## GeTe (R3m), polar rhombohedral structure, in compression along [0001], other stresses relaxed
r2SCAN meta-GGA results
(V − V0)/V0 at 0.8% strain in compression: -0.6 %
(V − V0)/V0 at 2% strain in compression: -1.4 %
(V − V0)/V0 at 4% strain in compression: -2.7 %
(V − V0)/V0 at 6% strain in compression: -4.0 %